Simulation summary

We ran r2SCAN+rVV10 on Br2 Cl2 Nb1 in Immm, no. 71 and found that its magnetization M is 0.00 μB per atom.
We ran r²SCAN on As1 In1 Te3 in R3m, no. 160 and found that its enthalpy of formation is -0.17 eV atom⁻¹.
When the (001) surface of ZrPdGe in Pnma is calculated with r²SCAN, the surface formation energy is 1.91 J/m^2.
We ran GGA-PBEsol on Al1 Sb1 Te1 Zn1 in R3m, no. 160 (temperature: 300) and found that its κL along the c axis at 300 K from the phonon BTE with PBEsol is 13.51 W/m-K.
When the (001) surface plane of As3 Cu1 Ge2 in Cc, no. 9 is calculated with r²SCAN, the surface formation energy is 0.70 J/m^2.
When Cd1 Ga4 O8 Sr1 in Imm2, no. 44 is calculated with r²SCAN, the G is 39 GPa and the Young's modulus is 104 GPa.
When the (201) surface plane of S4 Zr3 in Cmmm, no. 65 is calculated with r²SCAN, the surface formation energy is 0.61 J/m^2.
When Ca1 Co1 N2 Sr1 in C2/m, no. 12 is calculated with r²SCAN, the bulk modulus K is 52 GPa.